Computed values

Within DFT-r2SCAN, cubic LiIrAl₂ (Fm-3m, no. 225) is found to have a unscreened plasma energy of free electrons of 7.25 eV, a lowest plasmon of 3.83 eV, a width of clear window above plasmon of 0.00 eV, a plasmonic quality −ε1/ε2 at 633 nm of 1.8, a sunlight absorbed by an opaque piece of 29 % and a daylight through a 10 nm film of 57 %. orthorhombic Cs(NH₃)NH₂ (Pnma, no. 62) was studied in DFT-r2SCAN, where its field gradient Vzz (Cs) equals -5.91 ×10²¹ V/m², its field gradient's asymmetry (Cs) equals 0.01, its quadrupole coupling size (Cs) equals 0.490 MHz and its highest NQR line (Cs) equals 0.105 MHz. monoclinic CrTa₂O₅N (Pc, no. 7) was studied in r²SCAN+U, where its largest spin moment within a sphere equals 2.44 μB and its best other order less best altermagnet equals -1.5 meV per magnetic atom. Within DFT-r2SCAN, orthorhombic NbMoB₃ (Cmcm, no. 63) is found to have a mean Bader charge (Nb) of 1.45 e, a mean Bader charge (Mo) of 0.75 e and a mean Bader charge (B) of -0.73 e. cubic ThFe₄As₁₂ (Im-3, no. 204) was studied in DFT-r2SCAN, where its field gradient Vzz (Th) equals 0.00 ×10²¹ V/m², its field gradient Vzz (Fe) equals 1.99 ×10²¹ V/m², its field gradient's asymmetry (Fe) equals 0.00, its field gradient Vzz (As) equals -14.8 ×10²¹ V/m², its field gradient's asymmetry (As) equals 0.34 and its quadrupole coupling size (As) equals 112 MHz. orthorhombic PdAu₂Ga₆ (Immm, no. 71) was studied in DFT-r2SCAN, where its wavelength (dip in reflectance) equals 550 nm and its reflectance (dip in reflectance) equals 55 %. Within r²SCAN+rVV10 shifted to the HSE06 gap, monoclinic InTaOBr₂Cl₂ (C2, no. 5) is found to have a calculated onset above band gap of 0.50 eV, an onset of direct absorption at 10 per μm of 2.62 eV, a direct absorption at 589 nm of 0.00 per μm and an efficiency of an ideal solar cell 0.5 μm thick by direct absorption of 9.4 %. cubic K₁₂O₃SI₄ (Im-3m, no. 229) was studied in r²SCAN+rVV10, where its electrons per atom (filled shells, I 5p) equals 5.7 and its band centre from the valence band top (filled shells, I 5p) equals -3.52 eV. Within r²SCAN with spin–orbit coupling, CaCe2PN5 (I4/mcm) is found to have a valence spin splitting of 0.00 meV, a valence spin splitting coefficient α of 0.00 eV Å, a conduction spin splitting of 0.00 meV and a conduction spin splitting coefficient α of 0.00 eV Å. monoclinic Hg₂PCl₂ (C2/m, no. 12) was studied in r²SCAN with spin–orbit coupling, where its r2SCAN gap with the coupling equals 1.91 eV. C10H8N2O4S (P-1) was studied in r²SCAN+rVV10, where its nearest neighbours (H–O) equals 1.01 Å, its nearest neighbours (H–N) equals 1.05 Å, its nearest neighbours (C–H) equals 1.08 Å, its nearest neighbours (C–N) equals 1.15 Å, its nearest neighbours (C–C) equals 1.37 Å and its nearest neighbours (O–S) equals 1.44 Å. orthorhombic Ni₄Pt₃Zn (Pmma, no. 51) was studied in DFT-r2SCAN, where its states at Fermi level with spin-orbit coupling equals 0.78 per eV per atom and its cohesive energy with spin-orbit coupling equals 4.57 eV/atom. Within DFT-r2SCAN, EuAgScS3 (C2/m) is found to have a field gradient Vzz (Sc) of 0.77 ×10²¹ V/m², a field gradient's asymmetry (Sc) of 0.27, a quadrupole coupling size (Sc) of 4.09 MHz and a highest NQR line (Sc) of 0.870 MHz. Within DFT-r2SCAN, YHf3Zr2N6 (C2/m) is found to have an interband ε2 (0.5 eV) of 64, an interband ε2 (0.75 eV) of 58, an interband ε2 (1 eV) of 54, an interband ε2 (1.25 eV) of 25, an interband ε2 (1.5 eV) of 12 and an interband ε2 (2 eV) of 4.3. Within DFT-r2SCAN, cubic ScIrPdGa (F-43m, no. 216) is found to have an electrons per atom (filled shells, Ga 4s) of 1.2, a band centre from the Fermi level (filled shells, Ga 4s) of -7.42 eV, an electrons per atom (filled shells, Ga 4p) of 2.4 and a band centre from the Fermi level (filled shells, Ga 4p) of -3.88 eV. cubic Fr₂SiCl₆ (Fm-3m, no. 225) was studied in r²SCAN+rVV10, where its nearest neighbours (Si–Cl) equals 2.23 Å and its nearest neighbours (Fr–Cl) equals 3.65 Å. Within DFT-r2SCAN, Sc2Mg2PtAuZn2 (P-4m2) is found to have an interband ε2 (3 eV) of 9.6 and an interband ε2 (5 eV) of 7.3. Within DFT-r2SCAN, Y2FeSi4 (Amm2) is found to have an electrons per atom (filled shells, Y 4d) of 2.3, a band centre from the Fermi level (filled shells, Y 4d) of -2.66 eV, an electrons per atom (filled shells, Fe 3d) of 7.0, a band centre from the Fermi level (filled shells, Fe 3d) of -2.29 eV, an electrons per atom (filled shells, Si 3p) of 2.8 and a band centre from the Fermi level (filled shells, Si 3p) of -3.19 eV. Within DFT-r2SCAN, hexagonal LaAgIn (P-6m2, no. 187) is found to have a nearest neighbours (Ag–In) of 2.85 Å and a nearest neighbours (La–In) of 3.42 Å. orthorhombic C₃N (Cmmm, no. 65) was studied in r²SCAN+rVV10, where its states at the Fermi level equals 0.003 per eV per atom. rhombohedral BaLa₂Ni (R3m, no. 160) was studied in DFT-r2SCAN, where its formation energy equals -0.08 eV per atom. hexagonal calcium selenate (P6₄22, no. 181) was studied in DFT-r2SCAN, where its electron mass (in the ab plane) equals 0.70 m_e and its electron mass (along c) equals 0.50 m_e. CaAl2Si2O7(OH)2·H2O (Cmcm) was studied in DFT-r2SCAN, where its mean Bader basin volume (Ca) equals 12.2 Å³, its mean Bader basin volume (Al) equals 3.2 Å³, its mean Bader basin volume (H) equals 1.5 Å³, its mean Bader basin volume (Si) equals 2.8 Å³ and its mean Bader basin volume (O) equals 13.9 Å³. Within DFT-r2SCAN, monoclinic Rb₂Gd₄Ag₄S₉ (C2/m, no. 12) is found to have a magnetic moment of 0.00 μB per atom.